Computed values

## Rb2ZnSb2Te5 [Pnnm]
HSEsol results
−ΔE_rxn for O2 uptake: 4.24 eV per molecule